Simulation summary

harmonic transition-state theory on RPBE//rev-vdW-DF2 run on CHCHCHCHCHCH* + O* -> CHCHCHCHCCH* + OH* on W (110) finished: 200 °C forward rate constant per site at unit coverages, log10(k/s⁻¹) = -3.4, 300 °C forward rate constant per site at unit coverages, log10(k/s⁻¹) = -0.5, 400 °C forward rate constant per site at unit coverages, log10(k/s⁻¹) = 1.6, log10 k_b (s⁻¹ per site, unit coverages) at 300 °C = 2.3
r2SCAN ΔSCF on r2SCAN+rVV10 geometries run on α-cristobalite SiO2(101) with OSiMe3 and OH coverages of 2.4 and 2.4 nm⁻², F atom (bonded to Ti; one of 4 alike) of intact adsorbed TiF4, adsorbed at an areal density of 0.61/nm² (remark: not checked against measurements; one of several forms of this termination) finished: ΔBE(F 1s) vs. F bonded to Ti in TiF4(g) = -2.31 eV, initial-state contribution to the F 1s core-level shift relative to F bonded to Ti in gas-phase TiF4 = -1.13 eV, final-state contribution to the F 1s core-level shift relative to F bonded to Ti in gas-phase TiF4 = -1.18 eV
r2SCAN+rVV10 run on a free-standing (0001) film of 7 cation layers cut from wurtzite (P63mc) AlN, 2×2 cell, with 3 × (OH⁻ added on the positive face and H⁺ added on the negative face), doped with 1 Y for Al per 33 Å² cell, dopants in the outermost cation layer at the polarization's positive face (remark: not checked against measurements; includes a lasting rearrangement of the host; sensitive to the arrangement of H) finished: change in E_vac(positive polar face) − E_vac(negative polar face) due to doping = -0.14 eV
r2SCAN+rVV10//rev-vdW-DF2 run on reaction HI* → H* + I* on Si-terminated NiSi2(111) precovered with 6.9 I per nm², A = 1.15 nm² (remark: not checked against measurements; an adsorbed state may be short-lived) finished: surface reaction energy ΔE, each adsorbate in its own cell = -1.07 eV
r2SCAN+rVV10 run on fluorinated anatase TiO2(101), with 5.2 terminal F and 5.2 bridging F per nm², after adsorbing 1.7 HF per nm², cell area 1.16 nm² (remark: a rebuilt layer, which a real surface needn't reach; from a provisional projection) finished: mean ICOHP per H-O bond, added H with 1 O neighbors = -9.16 eV, mean ICOBI per H–O bond, added H with 1 O neighbours = 0.76
HSE06 on r2SCAN geometries run on amorphous In-Ga-Zn oxide (In:Ga:Zn = 2:3:1), Zn atom (bonded to 4 O; 2.84 Å from the defect) at interstitial H (charge +1; as a hydroxyl; nearest metals Ga at 2.5 Å, Ga at 2.6 Å, Ga at 2.6 Å, Zn at 2.7 Å and In at 2.8 Å) (remark: such values missed their lab check; a learned potential made the glass) finished: electric quadrupole interaction constant C_Q(⁶⁷Zn) = 18.3 MHz
HSE06 run on monoclinic HfO2, substitutional Nb on the Hf site paired with substitutional Mg on the Hf site (Nb(Hf)–Mg(Hf)), charge -2, spin 1/2, about C1 symmetry, nucleus: Nb with 7 O at 1.92 to 2.31 Å, part of the defect and with the most spin finished: spin-up minus spin-down electron count in the atom's Voronoi cell = 0.774 electrons, s contribution to the site's PAW-sphere spin magnetisation = 0.006 electrons, local p-channel spin population (PAW-sphere projection) = 0.007 electrons, d-orbital spin population in the atom's PAW sphere = 0.755 electrons
LAK on r2SCAN geometries run on amorphous In-Ga-Zn-O (In:Ga:Zn = 2:1:3), Ga atom (bonded to 4 O; 2.71 Å from the defect) at interstitial H (charge -1; as H on metal; nearest metals In at 1.9 Å, In at 2.5 Å, In at 2.5 Å, Zn at 2.5 Å and Ga at 2.7 Å) (remark: such values missed their lab check; a learned potential made the glass; usually not the lowest form at this charge) finished: C_Q(⁷¹Ga) = 17.1 MHz
HSE06 on r2SCAN geometries run on amorphous In-Ga-Zn-O (In:Ga:Zn = 1:2:1), O atom (bonded to 1 In, 1 Ga and 1 Zn; to 1 In and 2 Ga without the defect; 3.28 Å from the defect) at interstitial H (charge -1; as a hydroxyl; nearest metals Ga at 2.4 Å, Ga at 2.5 Å, In at 3.1 Å, Ga at 3.3 Å and Ga at 3.3 Å) (remark: such values missed their lab check; a learned potential made the glass; metals trap two of the electrons, and in HSE06 such forms are almost never as stable as charge +1; includes a lasting rearrangement of the glass) finished: NQCC C_Q for ¹⁷O = 4.45 MHz
LAK with a full core hole on r2SCAN geometries run on amorphous In-Ga-Zn-O (In:Ga:Zn = 4:1:1), O atom (neighbours In at 2.18 Å (which has 5 O), In at 2.26 Å (5 O), In at 2.31 Å (6 O), In at 2.35 Å (5 O); 2.15 Å from the defect) at an O vacancy (charge +2; the missing O was bonded to 2 In and 1 Zn; nearest metals Zn at 1.9 Å, In at 1.9 Å, In at 2.3 Å, In at 3.1 Å and In at 3.2 Å), 1 eV smearing, energy calibration from the experimental ZnO peak position (remark: not checked against measurements; a learned potential made the glass) finished: σ_peak (O K-edge absorption, 1st of 2 peaks) = 1.14 Mb, O K-edge XANES peak height (absolute cross section, 2nd of 2 peaks) = 0.76 Mb
r2SCAN on HSE06 geometries run on wurtzite GaN, substitutional Zn on the Ga site paired with substitutional Mn on the Ga site (Zn(Ga)–Mn(Ga)), charge -1, spin 2, about Cs symmetry, nucleus: Zn with 4 N at 2.02 to 2.09 Å, part of the defect, 3.11 Å from the atom with the most spin (remark: the isotropic part lacks core polarization) finished: ⁶⁷Zn isotropic hyperfine interaction A_iso = 2.90 MHz, axial component (A∥ − A_iso)/2 of the ⁶⁷Zn hyperfine tensor = -0.12 MHz
DD-r2SCAN run on diamond cubic Si (Fd-3m), substitutional Sn dopant paired with a substitutional Se dopant (Sn(Si)–Se(Si)), energetically preferred configuration in each charge state finished: lowest principal value of the elastic dipole tensor for q = +2, E_F = E_VBM (positive = expansive) = 9.8 eV, middle principal elastic dipole moment at charge +2, Fermi level at VBM (sign convention: positive expands the crystal) = 10.7 eV, most positive principal value of the elastic dipole tensor for charge state +2, Fermi level pinned at the VBM (positive for an expansive defect) = 10.7 eV
r2SCAN run on Ga-Zn-O in the amorphous phase (Ga:Zn at. ratio 1:1), O atom (bonded to 1 Ga and 2 Zn; 3.23 Å from the defect) at an O vacancy holding one H (charge +1; as H on metal; the missing O was bonded to 2 Ga and 1 Zn; nearest metals Ga at 1.8 Å, Ga at 2.7 Å, Zn at 3.0 Å, Zn at 3.5 Å and Ga at 3.6 Å) (remark: such values missed their lab check; a learned potential made the glass) finished: NQCC C_Q for ¹⁷O = 4.97 MHz, EFG asymmetry parameter η = 0.62
HSE06 run on Cl_i point defect near the SiO2-on-Si3N4 interface, site in a-SiO2 at 2.5 Å from interface no. 2, bound to 1 N in the +1 state and to 1 Si in the -1 state (remark: one site in one model; this method missed its lab check) finished: E(0/-1) − E_V, with E_V of amorphous Si3N4 = 1.22 eV, energy from the 0/-1 transition level up to the amorphous Si3N4 CBM = 3.23 eV, E(0/-1) − E_V, with E_V of amorphous SiO2 = 3.56 eV, energy from the 0/-1 transition level up to the amorphous SiO2 CBM = 3.91 eV
r2SCAN+rVV10 run on clean GaP(110), reaction H2Se(g) → SeH* + H* (dissociative adsorption; SeH goes to the Ga atom and H to the P atom) at two bonded surface atoms (bare Ga and bare P), 1.25 nm² cell finished: ΔZPE (adsorbed reactants → transition state) = -0.07 eV, ΔZPE (separated reactants → transition state) = -0.02 eV, zero-point correction to the adsorption energy of the unreacted molecule = 0.04 eV, zero-point correction to the reaction energy from the separated reactants to the product = 0.07 eV
r2SCAN run on BeSe (F-43m), sheared along [1-10] on (111), cell otherwise free to relax finished: shear-induced dilatation at 21% shear strain = -0.3 %, shear-induced dilatation at 24.5% shear strain = -0.5 %, shear-induced dilatation at 28% shear strain = -0.8 %, shear-induced dilatation at 31.5% shear strain = -1.1 %, shear-induced dilatation at 35% shear strain = -1.3 %, shear-induced dilatation at 36.8% shear strain = -1.3 %